Simulation summary

DFT-PBE predicts that a neutral I vacancy (V_I) in Ag3IBr2 [P-3m1] (24-atom host supercell, chemical potentials taken from the elemental phases) has an E_f of 2.20 eV.
DFT-PBEsol gives NaFeAs (sodium iron arsenide) [P4/nmm] a N(E) within ~0.4 eV of EF of 0.600 states/eV per atom.